Q: What does r²SCAN+rVV10 give for Se8S [P2/c]?
A: The magnetic moment is 0.00 Bohr magnetons per atom.

Q: What does HSE06 hybrid DFT give for Pb2SnGeTe4 [Cm, #8]?
A: The magnetic moment is 0.00 Bohr magnetons per atom.

Q: What does r2SCAN meta-GGA give for CaSn3 [Pm-3m, #221]?
A: The magnetic moment is 0.00 Bohr magnetons per atom.

Q: What does r²SCAN+rVV10 give for Ti2Co2SnTe [P-4m2, #115]?
A: The magnetic moment is 0.00 Bohr magnetons per atom.

Task: estimate the r2SCAN meta-GGA result for BeSiB2O6 [Fdd2, #43].
Answer: magnetic moment 0.00 Bohr magnetons per atom

Task: estimate the r2SCAN meta-GGA result for MgCdZnAs2 [P3m1, #156].
Answer: magnetic moment 0.00 Bohr magnetons per atom

Task: estimate the r²SCANh result for Mg4Si3As6Te [R3].
Answer: magnetic moment 0.00 Bohr magnetons per atom

Q: What does r2SCAN meta-GGA give for YSiAsO6 [P312]?
A: The magnetic moment is 0.00 Bohr magnetons per atom.

Task: estimate the r²SCAN+rVV10 result for (SF3)(BF4) (trifluorosulfonium tetrafluoroborate) [R3m, #160].
Answer: magnetic moment 0.00 Bohr magnetons per atom

Task: estimate the r²SCAN+rVV10 result for In2Al2GeTe4 [C2, #5].
Answer: magnetic moment 0.00 Bohr magnetons per atom

Q: What does r²SCAN+rVV10 give for MnSb2S4 [R-3m, #166]?
A: The magnetic moment is 0.00 Bohr magnetons per atom.

Q: What does r2SCAN meta-GGA give for Ba3Sc2O6 [I4/mmm, #139]?
A: The magnetic moment is 0.00 Bohr magnetons per atom.

Q: What does r²SCAN+U give for BaHfSe3 [P63/mmc, #194]?
A: The magnetic moment is 0.00 Bohr magnetons per atom.

Q: What does r2SCAN meta-GGA give for HfTi2GeN [Cmcm]?
A: The magnetic moment is 0.00 Bohr magnetons per atom.

Q: What does r²SCAN+U give for K2Cu3(SeO3)4 [P-1, #2] (remark: the magnetic order is undecided)?
A: The magnetic moment is 0.05 Bohr magnetons per atom.

Q: What does r2SCAN meta-GGA give for Ag5In12Sn [I422, #97]?
A: The magnetic moment is 0.00 Bohr magnetons per atom.

Task: estimate the r²SCAN+rVV10 result for ReO3F (rhenium trioxide fluoride) [P2/c, #13].
Answer: magnetic moment 0.00 Bohr magnetons per atom

Task: estimate the r²SCAN+rVV10 result for CsTmCoS3 [Cmcm, #63] (remark: 4f moments left out).
Answer: magnetic moment 0.00 Bohr magnetons per atom

Q: What does HSE06 hybrid DFT give for Ag2CuAsSe4 [I-42m, #121]?
A: The magnetic moment is 0.00 Bohr magnetons per atom.

Q: What does r2SCAN meta-GGA give for Co17Al15 [P4/mmm, #123]?
A: The magnetic moment is 0.00 Bohr magnetons per atom.

Q: What does r2SCAN meta-GGA give for MnCd2In4Pb2 [C2/m, #12]?
A: The magnetic moment is 0.00 Bohr magnetons per atom.

Task: estimate the HSE06+D3 result for Bi2Se3 (bismuth triselenide) [R-3m, #166].
Answer: magnetic moment 0.00 Bohr magnetons per atom

Task: estimate the r2SCAN meta-GGA result for Pb6TiO8 [P21, #4].
Answer: magnetic moment 0.00 Bohr magnetons per atom

Q: What does r2SCAN meta-GGA give for Be2SiC2 [P63mc, #186]?
A: The magnetic moment is 0.00 Bohr magnetons per atom.